DFT results

formula  symmetry  case  functional  remark  result
an isolated pair of neutral Mn and Tc atoms  -  lowest electronic state found, relative to the separate atoms  scalar-relativistic ωB97M-V  not checked against measurements  interaction energy at a separation of 0.6 Å 975.8 eV; interaction energy at a separation of 0.7 Å 528.7 eV; interaction energy at a separation of 0.8 Å 292.5 eV; interaction energy at a separation of 0.9 Å 167.6 eV; interaction energy at a separation of 1 Å 98.04 eV; interaction energy at a separation of 1.1 Å 57.42 eV
periodic stack of TiO<sub>2</sub> and ZrO<sub>2</sub> (100) layers sharing one rutile lattice  -  3 and 3 cation planes in turn, stress-free, space group P2, the ideal rutile cell's axes  r²SCAN+rVV10  not checked against measurements  a-axis length 4.724 Å; unit-cell dimension b 4.697 Å; unit cell parameter c 3.152 Å; formula-unit volume 34.97 Å3; largest deviation of α, β or γ from 90° 0.5 degrees
one F atom replacing one O atom in amorphous In-Ga-Zn oxide (In:Ga:Zn atomic ratio 5:1:3)  -  at an O site originally bonded to Zn at 2.10 Å, In at 2.10 Å, In at 2.12 Å, In at 2.33 Å, Fermi level at the conduction band minimum, against ½F2 and ½O2  HSE06 (relaxed in HSE06)  a learned potential made the glass; not checked against measurements; one site in one model  E^f (q = +1) -1.06 eV
cobalt monosilicide  P2<sub>1</sub>3, No. 198  unsupported 1.75-nm-thick nanosheet with (100) faces, made, 32 atomic layers, both faces Co/Si-terminated and cut 0.87 Å above the next Co/Si layer, 300 K, current along the more conductive in-plane <100> axis, by projection on atomic spheres  r2SCAN  magnetic here, unlike the bulk, perhaps spuriously; functionals differ widely on its moments  fraction of the ballistic conductance carried by layer 25 from the top (Co) 7.9 %; fraction of the ballistic conductance carried by layer 26 from the top (Si) 0.6 %; fraction of the ballistic conductance carried by layer 27 from the top (Si) 0.5 %; fraction of the ballistic conductance carried by layer 28 from the top (Co) 7.9 %; fraction of the ballistic conductance carried by layer 29 from the top (Co) 13.4 %; fraction of the ballistic conductance carried by layer 30 from the top (Si) 1.5 %
gaseous RhOF⁻  -  quartet, anion of: fluorooxorhodium  ωB97M-V//ωB97X-D3(BJ)  the doublet is spin-contaminated, so the true gap may differ much  change in electronic energy from quartet to doublet 0.32 eV
gas-phase reaction BCl → B + Cl  -  -  ωB97M-V//PBE0-D3(BJ)  not checked against measurements  bond dissociation enthalpy (BDE) at 298 K 520.0 kJ/mol; reaction Gibbs free energy at 298 K and 1 bar 489 kJ/mol; reaction Gibbs free energy at 500 K and 1 bar 467 kJ/mol; reaction Gibbs free energy at 700 K and 1 bar 444 kJ/mol
diamond cubic silicon  Fd-3m, No. 227  H in an interstitial position adjacent to substitutional S, net spin 0 μB at charge +1 and 1 μB at charge 0  HSE06  depends on the cell's size; such values missed their lab check  E<sub>rel</sub> (q = +1, from the q = 0 geometry) 0.03 eV; Huang–Rhys factor S for relaxation in charge state +1 from the geometry of charge state 0 1.0; effective phonon energy ħΩ in charge state +1, along the +1/0 configuration coordinate 29 meV; E<sub>rel</sub> (q = 0, from the q = +1 geometry) 0.02 eV; Huang–Rhys factor S for relaxation in charge state 0 from the geometry of charge state +1 0.91; effective phonon energy ħΩ in charge state 0, along the +1/0 configuration coordinate 27 meV
alpha-quartz silicon dioxide  P3<sub>2</sub>21, No. 154  Te substitutional on O, net spin 1 μB at charge +3 and 2 μB at charge +2  HSE06  it has rearranged away from the named sites; an unsure charge correction  mass-weighted structural difference ΔQ = (Σ m<sub>i</sub> ΔR_i²)^½ between charge states +3 and +2 7.97 amu^½ Å; largest atom displacement on changing charge state, +3/+2 0.57 Å
metallic rhodium  Fm-3m, No. 225  vacancy-trapped carbon, vacancies in equilibrium, under 1 bar each of CH4 and H2, if no compound forms  r2SCAN  not checked against measurements  common logarithm of the equilibrium C-to-host atom ratio in solid solution at 100 °C -37.5; common logarithm of the equilibrium C-to-host atom ratio in solid solution at 400 °C -18.1; common logarithm of the equilibrium C-to-host atom ratio in solid solution at 800 °C -8.8
gaseous ZnCpCl  -  name: chloro(cyclopentadienyl)zinc  r²SCAN-D4//ωB97X-D3(BJ)  not checked against measurements  vertical IP 8.84 eV; IE_ad (rearranged cation structure) 8.37 eV; adiabatic EA (anion rearranges during geometry optimization) 0.78 eV; VDE of the rearranged anion 2.45 eV
nickel monoaluminide  Pm-3m, No. 221  in compression along [110], other stresses relaxed  r2SCAN  -  elastic strain energy per atom under a compressive strain of 0.8% 0.5 meV/atom; elastic strain energy per atom under a compressive strain of 2% 3.2 meV/atom; elastic strain energy per atom under a compressive strain of 4% 12.7 meV/atom; elastic strain energy per atom under a compressive strain of 6% 28.1 meV/atom; elastic strain energy per atom under a compressive strain of 8% 48.6 meV/atom; elastic strain energy per atom under a compressive strain of 10% 72.6 meV/atom
amorphous gallium zinc oxide with an atomic Ga:Zn ratio of 1:5  -  Zn atom (bonded to 4 O; 3.98 Å from the defect) at an O vacancy holding one H (charge +1; as H on metal; the missing O was bonded to 4 Zn; nearest metals Zn at 1.7 Å, Zn at 2.1 Å, Zn at 2.7 Å, Zn at 2.7 Å and Ga at 3.2 Å)  r2SCAN  such values missed their lab check; a learned potential made the glass  ⁶⁷Zn quadrupolar coupling constant C_Q 31.4 MHz; η (EFG) 0.11